Computed values

Q: What does PBE+D3(BJ) give for VSnSSe3 [Pm] (on the lattice of VPtSSe3)?
A: The mean distance to the nearest neighbour is 2.449 Å and the mean distance from the Sn site to its 6 nearest neighbours is 2.616 Å.

Task: estimate the PBE result for Ta2WN3 [P-6, hexagonal] (-2.25% strain along [0001], no Poisson relaxation).
Answer: mean distance to the nearest neighbour 2.074 Å, shortest distance from N to its first shell of neighbours 2.038 Å and longest distance from N to its first shell of neighbours 2.152 Å

Task: estimate the PBE result for a 2D sheet of HfZrBi2Br2 (biaxially strained in plane by +1.5%).
Answer: mean distance to the nearest neighbour 2.855 Å, height between the outermost atoms 4.227 Å, shortest distance from Br to its first shell of neighbours 2.767 Å and longest distance from Br to its first shell of neighbours 2.772 Å

Q: What does PBEsol give for Ca2TiGeN4 [I-4, tetragonal] (biaxially strained by -3% in the (001) plane, cell otherwise fixed)?
A: The mean distance to the nearest neighbour is 1.969 Å, the shortest distance from Ti to its first shell of neighbours is 1.887 Å and the longest distance from Ti to its first shell of neighbours is 1.887 Å.

Task: estimate the PBEsol result for BaGaBO3H2 [P63/m] (on the lattice of BaGaBO3F2).
Answer: mean distance to the nearest neighbour 1.700 Å and mean distance from the H site to its first shell of neighbours 1.739 Å

Task: estimate the PBEsol result for ZrGe3O8 [C222, orthorhombic] (biaxially strained by -3% in the (100) plane, cell otherwise fixed).
Answer: mean distance to the nearest neighbour 1.874 Å, shortest distance from Zr to its first shell of neighbours 2.004 Å and longest distance from Zr to its first shell of neighbours 2.067 Å

Task: estimate the PBEsol result for Ag4AuCuSn2 [Amm2] (on the lattice of Ni4AuCuSn2).
Answer: mean distance to the nearest neighbour 2.617 Å and mean distance from the Ag site to its 12 nearest neighbours 2.683 Å

Task: estimate the PBE+D3(BJ) result for As2SeTe2 [C2/m, monoclinic] (lattice parameters set to Sb2SeTe2 values).
Answer: mean distance to the nearest neighbour 2.640 Å and mean distance from the As site to its first shell of neighbours 2.789 Å

Q: What does r2SCAN+D3(BJ) give for 1T-stannic selenide [P-3m1, trigonal] (strained +5.4% in shear between [1-100] and [0001])?
A: The mean distance to the nearest neighbour is 2.706 Å, the shortest distance from Sn to its first shell of neighbours is 2.706 Å and the longest distance from Sn to its first shell of neighbours is 2.725 Å.

Task: estimate the PBE result for FeCoB2 [Amm2, orthorhombic] (+2% strain along [100], no Poisson relaxation).
Answer: mean distance to the nearest neighbour 1.979 Å, shortest distance from B to its first shell of neighbours 1.858 Å and longest distance from B to its first shell of neighbours 1.858 Å

Task: estimate the PBEsol result for TiIrNi2Si4 [Pm, monoclinic] (lattice parameters set to TiIrPd2Si4 values).
Answer: mean distance to the nearest neighbour 2.427 Å and mean distance from the Ni site to its first shell of neighbours 2.544 Å

Q: What does PBEsol give for a 2D sheet of HfSeTe (biaxially strained in plane by +1.5%)?
A: The mean distance to the nearest neighbour is 2.733 Å, the height between the outermost atoms is 3.296 Å, the shortest distance from Se to its first shell of neighbours is 2.658 Å and the longest distance from Se to its first shell of neighbours is 2.658 Å.

Q: What does PBE give for CdMg3O4 [Cm, monoclinic] (strained +1.8% in shear between [010] and [001])?
A: The mean distance to the nearest neighbour is 2.016 Å, the shortest distance from O to its first shell of neighbours is 1.962 Å and the longest distance from O to its first shell of neighbours is 2.211 Å.

Task: estimate the PBE result for ScGaN2 [R-3m, rhombohedral] (lattice parameters set to InGaN2 values).
Answer: mean distance to the nearest neighbour 2.239 Å and mean distance from the Sc site to its 6 nearest neighbours 2.274 Å

Q: What does PBEsol give for a 2D sheet of Sn4N4Cl3Br?
A: The mean distance to the nearest neighbour is 2.291 Å, the height between the outermost atoms is 5.761 Å, the lattice constant a is 6.970 Å, the lattice constant b is 8.328 Å and the mean distance from the Sn site to its 4 nearest neighbours is 2.163 Å.

Task: estimate the PBE+D3(BJ) result for Bi3TeSe2 [P-3m1] (+3% biaxial strain in the (0001) plane, other dimensions held).
Answer: mean distance to the nearest neighbour 3.006 Å, shortest distance from Bi to its first shell of neighbours 2.920 Å and longest distance from Bi to its first shell of neighbours 3.495 Å

Task: estimate the PBEsol result for BaCaTi2O6 [P4/mmm, tetragonal] (+2% strain along [001], no Poisson relaxation).
Answer: mean distance to the nearest neighbour 2.127 Å, shortest distance from Ti to its first shell of neighbours 1.960 Å and longest distance from Ti to its first shell of neighbours 1.990 Å

Task: estimate the r2SCAN result for Nb3VC3Si [P3m1, trigonal] (-3% strain along [1-100], no Poisson relaxation).
Answer: mean distance to the nearest neighbour 2.188 Å, shortest distance from C to its first shell of neighbours 2.010 Å and longest distance from C to its first shell of neighbours 2.234 Å

Q: What does LDA give for ScN (scandium(III) nitride) [Fm-3m, cubic] (+2% strain along [111], no Poisson relaxation)?
A: The mean distance to the nearest neighbour is 2.229 Å, the shortest distance from N to its first shell of neighbours is 2.229 Å and the longest distance from N to its first shell of neighbours is 2.229 Å.

Task: estimate the r2SCAN+rVV10 result for GaBAsP [R3m, rhombohedral] (+1.5% strain along [1-100], no Poisson relaxation).
Answer: mean distance to the nearest neighbour 2.098 Å, shortest distance from As to its first shell of neighbours 2.196 Å and longest distance from As to its first shell of neighbours 2.437 Å

Task: estimate the PBEsol result for cubic PbTiO3 [Pm-3m] (on the lattice of BaTiO3).
Answer: mean distance to the nearest neighbour 2.151 Å and mean distance from the Pb site to its 12 nearest neighbours 2.809 Å

Q: What does PBE give for Sc3In2N5 [C2/m, monoclinic] (-2.25% strain along [001], no Poisson relaxation)?
A: The mean distance to the nearest neighbour is 2.239 Å, the shortest distance from N to its first shell of neighbours is 2.215 Å and the longest distance from N to its first shell of neighbours is 2.335 Å.

Task: estimate the PBE result for HfZr3O8 [P-4m2] (+1.6% biaxial strain in the (001) plane, other dimensions held).
Answer: mean distance to the nearest neighbour 2.088 Å, shortest distance from Zr to its first shell of neighbours 2.087 Å and longest distance from Zr to its first shell of neighbours 2.089 Å

Q: What does PBEsol give for a sheet of AsP (-0.75% biaxial strain in its plane)?
A: The mean distance to the nearest neighbour is 2.289 Å, the height between the outermost atoms is 2.393 Å, the shortest distance from P to its first shell of neighbours is 2.203 Å and the longest distance from P to its first shell of neighbours is 2.374 Å.

Q: What does r2SCAN give for Mg4GeSiO8 [F-43m, cubic] (lattice parameters set to Mg4SnSiO8 values)?
A: The mean distance to the nearest neighbour is 1.844 Å and the mean distance from the Ge site to its 4 nearest neighbours is 1.799 Å.

Q: What does PBEsol give for CuPtInPb [F-43m] (on the lattice of LiPtInPb)?
A: The mean distance to the nearest neighbour is 2.904 Å and the mean distance from the Cu site to its 8 nearest neighbours is 2.904 Å.

Q: What does PBE give for HfSiO4 (hafnium(IV) silicate) [R-3m, rhombohedral] (lattice parameters set to GeSiO4 values)?
A: The mean distance to the nearest neighbour is 1.658 Å and the mean distance from the Hf site to its 4 nearest neighbours is 1.803 Å.

Q: What does r2SCAN give for Mg2GeZnS4 [P4mm] (+3% shear strain between [100] and [001]) (remark: doubtful: the cells may differ in a second way, such as a distortion that only some of them made, so their differences needn't come from the stated change)?
A: The mean distance to the nearest neighbour is 2.510 Å and the shortest distance from Ge to its first shell of neighbours is 2.493 Å.

Task: estimate the PBEsol result for InAlN2 [P-6m2] (on the lattice of GaAlN2).
Answer: mean distance to the nearest neighbour 1.908 Å and mean distance from the In site to its 3 nearest neighbours 1.908 Å

Q: What does PBEsol give for WMoSi4 [P2, monoclinic] (biaxially strained by +3% in the (001) plane, cell otherwise fixed)?
A: The mean distance to the nearest neighbour is 2.574 Å, the shortest distance from Si to its first shell of neighbours is 2.565 Å and the longest distance from Si to its first shell of neighbours is 2.769 Å.

Task: estimate the PBE result for Fe2Co2PtNi7 [Pmm2, orthorhombic] (biaxially strained by +4.5% in the (001) plane, cell otherwise fixed).
Answer: mean distance to the nearest neighbour 2.551 Å, shortest distance from Co to its first shell of neighbours 2.526 Å and longest distance from Co to its first shell of neighbours 2.659 Å

Q: What does PBEsol give for Sn2GeSi [Pmm2, orthorhombic] (biaxially strained by +1.5% in the (001) plane, cell otherwise fixed)?
A: The mean distance to the nearest neighbour is 2.578 Å, the shortest distance from Si to its first shell of neighbours is 2.513 Å and the longest distance from Si to its first shell of neighbours is 2.624 Å.